Calculated properties

O_2Ge≡Si• near the interface of SiO<sub>2</sub> on Ge(001), 1.1 Å into the amorphous SiO2 from interface 2, total charge 0, reaction: Si• + HCl → Si-Cl + H
functional: r2SCAN+rVV10
remark: one path at one site in one model; not checked against measurements
E<sub>IS</sub> − E(DB⁰) − E(HCl, gas): 0.08 eV
relative energy of the transition state (zero: separated neutral dangling bond and HCl gas molecule): 0.36 eV
ΔE of reaction, isolated reactants to isolated products: -0.06 eV

Ge dangling bond bonded to two Si atoms and one Ge atom near the interface between SiO<sub>2</sub> and fully relaxed Si<sub>0.75</sub>Ge<sub>0.25</sub>(001), 0.9 Å into the Si0.75Ge0.25 from interface 1, total charge 0, reaction: Ge• + HCl → Ge-Cl + H
functional: r²SCAN
remark: one path at one site in one model; the released atom ends up bonded, not free; an end point may not be fully relaxed; the path dips below its start; not checked against measurements
E<sub>IS</sub> − E(DB⁰) − E(HCl, gas): 0.83 eV

Ga dangling-bond centre with two As and one O neighbours near the interface of Al<sub>2</sub>O<sub>3</sub> and cation-terminated In<sub>0.5</sub>Ga<sub>0.5</sub>As(001), 0.5 Å into the In0.5Ga0.5As from interface 1, the upper cation-terminated (001) face of In0.5Ga0.5As against Al2O3, total charge 0, reaction: among the atoms of Ga• + HCl, a step that breaks As-In, In-O, O-Al and Cl-H and forms In-O, In-Cl, Ga-H and Al-O
functional: r2SCAN+rVV10
remark: one path at one site in one model; an end point may not be fully relaxed; the reactants have a lower arrangement; not checked against measurements
E<sub>IS</sub> − E(DB⁰) − E(HCl, gas): -0.40 eV